crystal  symmetry  case  method  result
CH4N2Se  Pnma, orthorhombic  -  HSE06+BSE  binding energy of the first direct exciton 1.440 eV; excitation energy of the lowest-lying bright excitonic state 3.276 eV; n(589 nm) with excitonic effects 2.012
HZnOF  Pmn21, orthorhombic  -  G0W0+BSE  binding energy of the first direct exciton 0.723 eV; excitation energy of the lowest-lying bright excitonic state 5.051 eV; n(589 nm) with excitonic effects 1.644
C2INO  P-1, triclinic  -  G0W0+BSE  binding energy of the first direct exciton 1.888 eV; excitation energy of the lowest-lying bright excitonic state 3.618 eV; n(589 nm) with excitonic effects 1.801
ZrMo2O8  P-3m1  at 1.5 GPa  HSE06+BSE  binding energy of the first direct exciton 1.063 eV; excitation energy of the lowest-lying bright excitonic state 3.630 eV; n(589 nm) with excitonic effects 2.281
C2H8N2  P21/c, monoclinic  -  HSE06+BSE  binding energy of the first direct exciton 0.981 eV; excitation energy of the lowest-lying bright excitonic state 4.817 eV; n(589 nm) with excitonic effects 1.666
Ag3SnF7  R3m  -  HSE06+BSE  binding energy of the first direct exciton 0.922 eV
CH3F2NOS  P-1, triclinic  at a pressure of 0.5 GPa  HSE06+BSE  binding energy of the first direct exciton 2.900 eV; excitation energy of the lowest-lying bright excitonic state 4.671 eV; n(589 nm) with excitonic effects 1.576
C5H12O4  I-4, tetragonal  -  HSE06+BSE  binding energy of the first direct exciton 1.531 eV; excitation energy of the lowest-lying bright excitonic state 5.451 eV; n(589 nm) with excitonic effects 1.643